With r2SCAN, we obtain for AlMnCrTi [F-43m, #216] a magnetization of 0.52 T and a spin polarization P at the Fermi energy of -89 %.

Calculations on Pu₂CaSr₃N₆ [C2/m, #12] with r2SCAN yield a magnetization of 0.36 T.

With r2SCAN+rVV10, we obtain for VBi₄Te₇ [P-3m1, #164] a magnetization of 0.088 T.

With r2SCAN, we obtain for Ga₂Th₃ [P4/mbm, #127] a magnetization of 0.11 T and a spin polarization P at the Fermi energy of 5 %.